Simulation summary

Formula, Space group, Case, Theory, Result
sodium aluminum bismuth hydride (NaAlBiH), "P6₃mc, no. 186", -, r²SCAN+D3(BJ), formation energy per atom -0.3 eV per atom
AsIn₃Te₄Zn, "P1, no. 1", -, DFT (PBEsol), direction-averaged hole mass m_h (harmonic mean) 0.159 m₀; G_Hill 18.24 GPa; VRH Young's modulus 46.01 GPa; Poisson's ratio ν_H in the Hill approximation 0.261; longitudinal wave speed c_L in a polycrystal 3.121 km s⁻¹
ZrCuGaAl, Pmmm, -, DFT (PBEsol), bulk elastic modulus 122 GPa
ClFrI₂K₂, "Cm, no. 8", -, DFT (r2SCAN), average distance from Cl to its 6 nearest neighbors 3.420 Å
As₂S₆Ti, "R3, no. 146", -, BEEF-vdW, lowest optical-branch frequency at the BZ center (negative for an imaginary mode) 89.67 1/cm
indium tantalum selenide (InTaSe₄), "P2/c, no. 13", -, DFT (r2SCAN), V/N 25 Å³ per atom
intermetallic Y₆Zn₃Al₂Ga, "Immm, no. 71", -, SG4, V/N 22 Å³ per atom
Na2SrOsO6, Fm-3m, -, DFT (PBEsol), formation energy per atom -1.6 eV per atom
Mo2Ru3Al, Cmmm, -, SevenNet-l3i5 (machine-learned potential), bulk elastic modulus 234 GPa
SnGe, C2/m, at 8 GPa, DFT (PBEsol), V/N 25 Å³ per atom
intermetallic Ir₃Rh, "P4/mmm, no. 123", -, r²SCAN+SOC, N(E) within ~0.2 eV of E_F 0.981 states/eV per atom; average band velocity magnitude at E_F 5.477 10⁵ m/s
silver copper aluminum telluride (AgCuAl₂Te₄), "I4̄2m, no. 121", -, DFT (r2SCAN), Debye temperature from elastic constants 218.9 K